* Al2Mg3N4 (C2/c, No. 15), +1.5% uniaxial strain along [001]: PBE maximum first-shell bond length around aluminum 1.945 Å, mean transverse strain ε_trans -0.377 %
* AlB5N6 (Amm2, No. 38), at 4 GPa: rev-vdW-DF2 maximum first-shell bond length around aluminum 1.718 Å, relative volume change -8.489 %
* Al2In2YN5 (Cm, No. 8), +1% uniaxial strain along [010]: PBE maximum first-shell bond length around aluminum 1.995 Å, mean transverse strain ε_trans -0.289 %
* Ag6AlBi (Pmm2), -0.75% uniaxial strain along [010]: PBE maximum first-shell bond length around aluminum 3.243 Å
* AgAlAs2P2 (C2), at 0.5 GPa: PBEsol maximum first-shell bond length around aluminum 2.535 Å, relative volume change -0.815 %
* AlIn3Sb2Bi2 (Fmm2, No. 42), +2% uniaxial strain along [010]: PBE maximum first-shell bond length around aluminum 2.949 Å, mean transverse strain ε_trans -0.899 %
* InAlTi6C2 (Pmma, No. 51), -1.5% biaxial strain in the (100) plane: PBEsol maximum first-shell bond length around aluminum 2.977 Å, strain perpendicular to the (100) plane 1.009 %
* AlB3N4 (Imm2, No. 44), at 4 GPa: r²SCAN+D3(BJ) maximum first-shell bond length around aluminum 1.680 Å, relative volume change -8.764 %
* Sc3AlN4 (P21/m), -3.6% biaxial strain in the (001) plane: r2SCAN maximum first-shell bond length around aluminum 2.129 Å, strain perpendicular to the (001) plane 1.424 %
* AlCu2Ni (Cmmm, No. 65), +1.5% biaxial strain in the (010) plane: PBE maximum first-shell bond length around aluminum 2.757 Å, strain perpendicular to the (010) plane -2.597 %
* Ga2AlAs3 (Imm2): PBEsol maximum first-shell bond length around aluminum 2.459 Å
* GaAl3AsSb3 (Cm), +2% biaxial strain in the (100) plane: PBEsol maximum first-shell bond length around aluminum 2.746 Å, strain perpendicular to the (100) plane -1.065 %
* Ga5AlAs6 (C222), -2% biaxial strain in the (001) plane: PBE maximum first-shell bond length around aluminum 2.466 Å, strain perpendicular to the (001) plane 1.759 %
* CdAl4O7 (C2/c), -1.2% uniaxial strain along [100]: r2SCAN maximum first-shell bond length around aluminum 1.797 Å, mean transverse strain ε_trans 0.367 %
* Al3YLa2O9 (Cmmm, No. 65), +1% biaxial strain in the (001) plane: PBE maximum first-shell bond length around aluminum 1.927 Å, strain perpendicular to the (001) plane -0.712 %
* NbTaAl2O8 (Cm, No. 8), -3% biaxial strain in the (001) plane: PBE maximum first-shell bond length around aluminum 1.932 Å, strain perpendicular to the (001) plane 4.332 %
* Ga3AlP2As2 (Pmm2), -1% uniaxial strain along [001]: PBE maximum first-shell bond length around aluminum 2.456 Å, mean transverse strain ε_trans 0.306 %
* Al4P2AsSb (Pmm2, No. 25), at 3 GPa: PBE maximum first-shell bond length around aluminum 2.606 Å, relative volume change -3.946 %
* Al3InMg2O8 (Cm, No. 8), -1.6% biaxial strain in the (100) plane: PBEsol maximum first-shell bond length around aluminum 2.022 Å, strain perpendicular to the (100) plane 1.257 %
* AlGa2Sb3 (Imm2, No. 44): PBEsol maximum first-shell bond length around aluminum 2.671 Å
* AlIn3Sb3As (Pmmm, No. 47), +1.6% uniaxial strain along [100]: PBE maximum first-shell bond length around aluminum 2.947 Å, mean transverse strain ε_trans -0.622 %
* CuAl (P21/m, No. 11), -1% biaxial strain in the (010) plane: PBEsol maximum first-shell bond length around aluminum 2.924 Å, strain perpendicular to the (010) plane 0.729 %
* Ba3Al2Si2 (Immm): r2SCAN maximum first-shell bond length around aluminum 2.602 Å
* AlGa3PAs3 (Amm2, No. 38), -1.6% uniaxial strain along [010]: PBE maximum first-shell bond length around aluminum 2.456 Å, mean transverse strain ε_trans 0.355 %